{"formula": "S2 Se2 Sn1 V1", "sg": "P-3m1, trigonal", "case": "with the lattice vectors of NbSnS2Se2", "xc": "r²SCAN+rVV10", "density of states within about 0.2 eV of the Fermi level [states/eV per atom]": 0.290, "spin polarisation near the Fermi level [%]": 86.34, "largest spin moment on one atom [μB]": 1.401}
{"formula": "Lu1 N3 Zr2", "sg": "I4/mmm, tetragonal", "xc": "AM05", "density of states within about 0.2 eV of the Fermi level [states/eV per atom]": 0.259}
{"formula": "Cu1 Sn1 Sr1", "sg": "P63/mmc, hexagonal", "xc": "M06-SX", "density of states within about 0.2 eV of the Fermi level [states/eV per atom]": 0.445}
{"formula": "Hf2 N1 Zr1", "sg": "Cmmm, orthorhombic", "case": "ε_[010] = +2.4%, uniaxial", "xc": "GGA-PBEsol", "density of states within about 0.2 eV of the Fermi level [states/eV per atom]": 0.467, "mean Fermi velocity [10⁵ m/s]": 3.797, "energy relative to the unstrained cell [meV/atom]": 5.915, "uniaxial stress, positive in tension [GPa]": 4.576}
{"formula": "B2 Co3 Y1", "sg": "P6/mmm, hexagonal", "case": "at p = 5 GPa", "xc": "WC", "density of states within about 0.2 eV of the Fermi level [states/eV per atom]": 0.519}
{"formula": "Fe2 Gd1 Si2", "sg": "I4/mmm, tetragonal", "xc": "PBEsol+SOC", "density of states within about 0.2 eV of the Fermi level [states/eV per atom]": 0.924, "largest spin moment on one atom [μB]": 6.768, "largest orbital moment on one atom, in size [μB]": 0.021}
{"formula": "Al2 La1 Si2 Sr1", "sg": "P-3m1, trigonal", "xc": "LAK", "density of states within about 0.2 eV of the Fermi level [states/eV per atom]": 0.351}
{"formula": "Cr1 Mo3 Ru2", "sg": "R-3m, rhombohedral", "case": "-2.4% (11-20) biaxial strain", "xc": "r2SCAN meta-GGA", "density of states within about 0.2 eV of the Fermi level [states/eV per atom]": 0.624, "energy relative to the unstrained cell [meV/atom]": 25.32, "mean in-plane stress, positive in tension [GPa]": -11.72}